Calculated properties

AgZn₇ (Fm-3m); DFT (r2SCAN); formation enthalpy 0.03 eV per atom
CsMoO₃(IO₃) (Pna2₁); DFT (r2SCAN); formation enthalpy -1.51 eV per atom
C₁₂H₁₄CaN₈ (P2₁/c); r2SCAN+rVV10; formation enthalpy -0.16 eV per atom
Pd₆AgAu₂ (C2/m); DFT (r2SCAN); formation enthalpy -0.06 eV per atom
Tl2PbCuCl6 (I4mm); r2SCAN+rVV10; formation enthalpy -1.11 eV per atom
LaMgPt2Zn2 (P-3m1); DFT (r2SCAN); formation enthalpy -0.86 eV per atom
Cu4Sb (I4/m); DFT (r2SCAN); formation enthalpy 0.10 eV per atom
LiPd₃Al (Cmcm); DFT (r2SCAN); formation enthalpy -0.70 eV per atom
Sc₂CoAs (P2₁/m); DFT (r2SCAN); formation enthalpy -0.81 eV per atom
SrMg₁₁Zn (C2/m); DFT (r2SCAN); formation enthalpy -0.05 eV per atom
Rb5TlF6 (C2/m); DFT (r2SCAN); formation enthalpy -2.70 eV per atom
La3PtGe2 (Pnma); DFT (r2SCAN); formation enthalpy -1.05 eV per atom
Sc₄Zn₃Al (R-3m); DFT (r2SCAN); formation enthalpy -0.43 eV per atom
RaCu₂O₄ (I4₁/a); DFT (r2SCAN); formation enthalpy -1.34 eV per atom
CsKPdH₂ (I4mm); DFT (r2SCAN); formation enthalpy -0.29 eV per atom
Cm₂Se₂S (Cmcm); r2SCAN+rVV10; formation enthalpy -2.13 eV per atom
Mn₃FeGe₂ (Ibam); DFT (r2SCAN); formation enthalpy -0.16 eV per atom
Nd₃CuSnS₇ (P6₃); DFT (r2SCAN); formation enthalpy -1.69 eV per atom
NiPt₂ (Pm); DFT (r2SCAN); formation enthalpy -0.07 eV per atom
LaRh₅As₂ (Immm); DFT (r2SCAN); formation enthalpy -0.71 eV per atom
TiCoCu (Cmcm); DFT (r2SCAN); formation enthalpy -0.11 eV per atom
Ce₆Os₂Pb (C2/m); DFT (r2SCAN); formation enthalpy -0.32 eV per atom
SrCaPbCl6 (P42nm); r2SCAN+rVV10; formation enthalpy -2.34 eV per atom
BaRhPuS₃ (Cmcm); DFT (r2SCAN); formation enthalpy -1.76 eV per atom